We ran r2SCAN meta-GGA on CsAsP2O8 (P-3) and found that its in-plane (ab) electron effective mass is 1.4 mₑ and its c-axis electron effective mass is 2.4 mₑ.